the zinc blende aluminum antimonide (110) surface (6.6 Å film) was studied in rSCAN, where its ionization potential equals 5.2 eV. Experimentally, it has an ionisation energy of 5.22 eV (single crystal, (110) face, 2e+17 carriers per cm³, 300 K, p-type, photoemission threshold).

A thin film exposing the (001) face of SrSnP (about 9 Å thick (on the ordered crystal's own axes), with In for the outermost Sn) was studied in WC, where its ionization potential equals 4.7 eV.

Within PBEsol, the Pb2SSe (110) surface in P4/mmm, no. 123 (6.0 Å film) is found to have an ionization potential of 4.4 eV.

Within HSE06, a two-dimensional crystal of Ga2TeSe (remark: doubtful) is found to have an electron affinity of 3.7 eV.

The (100) surface of Sr4PdPb in Pmn21 (8.0 Å film) was studied in r²SCAN (remark: doubtful: it includes the strain energy of another functional's geometry), where its surface energy equals 0.5 J/m2.

Within BLYP, the α-cristobalite-like carbon dioxide (001) surface (12.7 Å film) (remark: doubtful: it includes the strain energy of another functional's geometry) is found to have a surface energy of -0.9 J/m2.

the SrCu2Sb2 (100) surface in P4/nmm, no. 129 (4.6 Å film) was studied in vdW-DF, where its surface energy equals 0.6 J/m2.

Within WC, the Ni3Cu2Al5 (110) surface in P4/mmm, no. 123 (4.1 Å film) is found to have a density of states within about 0.2 eV of the Fermi level of 0.422 states/eV per atom.

CaLaAlO4 in I4mm, no. 107 was studied in PBE, where its lattice constant a equals 3.736 Å and its lattice constant c equals 12.37 Å.

ZrGeO4 (zirconium germanate) in C2/m, no. 12 was studied in PBE (remark: doubtful: it includes the strain energy of another functional's geometry), where its formation energy equals -2.5 eV/atom.

Within r²SCAN, tantalum-site tin in hexagonal Laves phase TaFe2 (1 in 12) is found to have a density of states within about 0.4 eV of the Fermi level of 0.835 states/eV per atom, a spin polarisation near the Fermi level of 18.07 % and a largest spin moment on one atom of 2.456 μB.

LaYTa2O8 in Cm, no. 8 was studied in PBEsol (remark: doubtful), where its hole mass (harmonic mean over directions) equals 5.715 m_e.

the FeMnSSe (11-20) surface in R3m, no. 160 (7.0 Å film) was studied in PBEsol (remark: doubtful), where its density of states within about 0.2 eV of the Fermi level equals 0.749 states/eV per atom, its spin polarisation near the Fermi level equals -9.67 % and its largest spin moment on one atom equals 3.138 μB.

Within r²SCAN, Mg3SeTe2 in C2/m, no. 12 is found to have a calculated band gap of 1.0 eV.

the Mg6SiGe2 (100) surface in Immm, no. 71 (6.8 Å film) was studied in PBE, where its work function equals 4.1 eV.

Tin-site vanadium in SnGeO4 in P-42_1m, no. 113 (25% V) was studied in mBJ (remark: doubtful), where its calculated widest gap near the Fermi level equals 2.517 eV.

Within vdW-DF2, the TaSTe (001) surface in I-4m2, no. 119 (5.2 Å film) is found to have a work function of 4.9 eV.

A (010) film of NiTi (about 10 Å thick) was studied in PBEsol, where its lattice constant a equals 2.875 Å, its lattice constant b equals 4.759 Å, its mean distance to the nearest neighbour equals 2.434 Å and its height between the outermost atoms equals 7.820 Å.

InScN2 in Pna21 was studied in PET-MAD-S 1.6+D3(BJ) (machine-learned potential), where its volume equals 15 Å³/atom.

Within PBE, the TaNb3 (110) surface in Fm-3m, no. 225 (11.7 Å film) is found to have a mean distance to the nearest neighbour of 2.798 Å, a distance between the film's outermost nuclei of 9.186 Å and a shortest distance between two atoms of 2.772 Å.

Within PBE, the tetragonal silver indium selenide (110) surface (6.6 Å film) is found to have a calculated smallest direct gap of 1.335 eV. In experiments on bulk AgInSe2 (chalcopyrite, I-42d), the band gap is 1.24 eV (300 K).

A thin film exposing the (110) face of ScAg (about 10 Å thick) was studied in PBEsol, where its work function equals 3.6 eV.

Within PBEsol, Hf3VO8 in C2/m, no. 12 is found to have a mean distance from Hf to its 6 nearest neighbours of 2.073 Å.

Within PBE+D3(BJ), BiSbSe2Te in R3m, no. 160 is found to have a lowest optical phonon at the zone centre (negative if imaginary) of 50.09 cm⁻¹.

the LaNiBN (100) surface in P4/nmm, no. 129 (3.8 Å film) was studied in r²SCAN (remark: doubtful: it includes the strain energy of another functional's geometry), where its surface energy equals 1.6 J/m2.

Within rev-vdW-DF2, a neutral vacant selenium site (site 1 of 4) in PtMo3Se8 in Pmm2, no. 25 (24-atom cell) is found to have a density of states within about 0.4 eV of the Fermi level of 0.292 states/eV per atom.

Within WC, Pd2InAs in Pmn2_1, no. 31 is found to have a density of states within about 0.2 eV of the Fermi level of 0.276 states/eV per atom.

Bi2Sb2STe3Se2 in Pm was studied in PBE+D3(BJ) (remark: doubtful: the gap is so narrow that the bands may be crossed or inverted), where its calculated band gap equals 0.1 eV.

Within PBE, a neutral native aluminum interstitial in Al2PAs in R3m, no. 160 (28-atom cell) (remark: doubtful) is found to have a net spin moment of the cell of 0.382 μB and a largest spin moment on one atom of 0.009 μB.

A thin film exposing the (001) face of AgCuSn (about 13 Å thick) was studied in PBEsol+D3(BJ), where its work function equals 4.4 eV.

Within LDA, a two-dimensional crystal of Ge2TeSe in Pmc2_1, no. 26 (3 layers) (remark: doubtful) is found to have an ionization potential of 4.3 eV.

A neutral vacant niobium site in NbS2Cl2 in C2/m, no. 12 (30-atom cell) was studied in HSE06, where its calculated widest gap near the Fermi level equals 1.013 eV, its calculated gap between filled and empty levels equals 0.055 eV and its largest spin moment on one atom equals 0.205 μB. Experimentally, undoped NbS2Cl2 (C2/m) has a band gap of 1.89 eV (single crystal, 298 K, indirect, optical absorption).